Simulation summary

* Ga4TeSe3 (space group Pmn21), neutral Ga vacancy (site 3 of 4), 32-atom cell, from the pure elements: PBEsol+D3(BJ) (remark: doubtful: it includes the strain energy of another functional's geometry) formation energy 2.3 eV
* Ca3Pt7Cu2 (space group C2/m), neutral Cu-on-Pt antisite (6-fold site), 36-atom cell, from the pure elements: MS1 (remark: doubtful: it includes the strain energy of another functional's geometry) formation energy 0.8 eV